Simulation summary

Task: estimate the r2SCAN+rVV10 result for a polar Pca2_1 Hf0.5Zr0.5O2(001) slab between the O faces of two RuO2(100) electrodes shorted together (8 cation planes thick, ordered alloy, rutile RuO2 strained to fit the film, abrupt single-domain model, polarization counted from cubic fluorite, with 1/2 O added and 1/2 H added for each outermost cation at its top interface, polarized toward the top interface, at the interface that the polarization points toward) (remark: not checked against measurements; the film reconstructed here).
Answer: O(film)–Ru(electrode) contacts per unit interface area 7.6 per nm², minimum distance between O in the film and Ru in the electrode 1.85 Å, avg. contact length, film O to electrode Ru 2.00 Å, Hf(film)–O(electrode) contacts per unit interface area 3.8 per nm², minimum distance between Hf in the film and O in the electrode 2.10 Å and avg. contact length, film Hf to electrode O 2.26 Å

Task: estimate the r2SCAN+rVV10 result for a polar Pca2_1 ZrO2(111) slab between the (0001) faces of two ruthenium electrodes shorted together (6 cation planes thick, hcp Ru strained to fit the film, abrupt single-domain model, polarization counted from cubic fluorite, with 1/2 O removed and 1/2 N added for each outermost cation at its top interface, polarized away from the top interface, at the interface that the polarization points toward) (remark: not checked against measurements).
Answer: O(film)–Ru(electrode) contacts per unit interface area 6.6 per nm², minimum distance between O in the film and Ru in the electrode 2.03 Å, avg. contact length, film O to electrode Ru 2.09 Å, Zr(film)–Ru(electrode) contacts per unit interface area 30.6 per nm², minimum distance between Zr in the film and Ru in the electrode 2.96 Å and avg. contact length, film Zr to electrode Ru 3.35 Å

Q: What does r2SCAN+rVV10 give for a shorted capacitor of polar (Pca21) HfO2 (111) between Ru(0001) electrodes (6 cation planes thick, hcp Ru strained to fit the film, abrupt single-domain model, polarization counted from cubic fluorite, with 1/2 O added for each outermost cation at its top interface, polarized toward the top interface, at the interface that the polarization points toward) (remark: not checked against measurements)?
A: The O(film)–Ru(electrode) contacts per unit interface area is 15.6 per nm², the minimum distance between O in the film and Ru in the electrode is 1.95 Å, the avg. contact length, film O to electrode Ru is 2.14 Å, the Hf(film)–Ru(electrode) contacts per unit interface area is 29.0 per nm², the minimum distance between Hf in the film and Ru in the electrode is 3.00 Å and the avg. contact length, film Hf to electrode Ru is 3.52 Å.